PBEsol run on (100) GaIn₂P₃ surface in #44, 4.0 Å film finished: average distance from each atom to its closest neighbor = 2.364 Å, film thickness measured between the outermost atomic centers = 2.518 Å, minimum distance between any two atoms = 2.287 Å
PBEsol run on Nb3Au2, (001) film, about 8 Å thick, with Cd for the outermost Au finished: average distance from each atom to its closest neighbor = 2.862 Å, z_max − z_min of the atomic positions = 6.441 Å, distance from a substituent to the closest unsubstituted atom of the slab = 2.970 Å